Simulation summary

HSE predicts that HfZr2TiN4 (C2) (remark: doubtful: it includes the strain energy of another functional's geometry) has a ΔE vs. Pmmm order of -5.421 meV per atom.